With PBE0-D3(BJ)/SMD//B3LYP-D4 with no outer waters, we obtain for the ligand exchange reaction [Fe(H<sub>2</sub>O)<sub>6</sub>]³⁺ + C<sub>2</sub>H<sub>3</sub>O<sub>2</sub>⁻ → [Fe(C<sub>2</sub>H<sub>3</sub>O<sub>2</sub>)(H<sub>2</sub>O)<sub>5</sub>]²⁺ + H<sub>2</sub>O in water (ligand, in any protonation state: acetate) (remark: the same calculation in ωB97M-V/SMD missed its lab check; the method's mean absolute error on like measurements is 8.8 log units) a log10 of the complex formation constant at 25 °C of 16.6.
Calculations on Cu on Ni's site in Ni2Si (Pnma) (the 4c Ni site whose nearest neighbor is Si at 2.29 Å) with r2SCAN + defect scattering theory (remark: not checked against measurements) yield an orientationally averaged specific residual resistivity (dilute limit) of 3.21 μΩ cm per at.%, an a-axis residual resistivity per atomic percent in the dilute limit of 2.50 μΩ cm per at.%, a b-axis residual resistivity per atomic percent in the dilute limit of 3.36 μΩ cm per at.% and a Δρ<sub>0</sub>,c per at.% in the dilute limit of 3.77 μΩ cm per at.%.
Calculations on the gas-phase reaction TiCl3(OPh) → TiCl3 + OPh with a collision-limit estimate on r2SCAN-D4//PBE0-D3(BJ) (remark: not checked against measurements) yield a log10 of an upper bound on the high-pressure rate constant in s⁻¹ at 200 °C of -18.0, a log10 of an upper bound on the high-pressure rate constant in s⁻¹ at 300 °C of -11.6 and a log10 of an upper bound on the high-pressure rate constant in s⁻¹ at 400 °C of -7.1.
Calculations on gaseous SnO(OH) (name: hydroxooxotin) with ωB97X-D3(BJ) yield a shortest central atom–ligand distance d(Sn–O) of 1.969 Å, a longest Sn–O distance from the central atom to a ligand of 2.003 Å and an angle O-Sn-O of 94 degrees.